Calculated properties

Pb3WO6 in Fm-3m, at 3 GPa / r2SCAN / mean atomic volume: 15.6 Å^3/atom
WSBr4 in P-1, No. 2, lattice fixed to that of WSCl4 / rev-vdW-DF2 / direction-averaged hole mass mh (harmonic mean): 1.138 mₑ / median optical excitation energy: 2.774 eV
Pt5Ni4 in C2/m / PBEsol / mean density of states in a window of roughly ±0.2 eV centred on EF: 1.622 states/eV per atom / electron spin polarization in an energy window around EF: -39.16 % / maximum local spin moment: 0.667 μ_B
W6PtRh in P4/mmm, +2% uniaxial strain along [001] / r2SCAN / mean density of states in a window of roughly ±0.2 eV centred on EF: 0.843 states/eV per atom / strain energy Es: 3.145 meV atom⁻¹ / uniaxial stress (tension positive): 3.514 GPa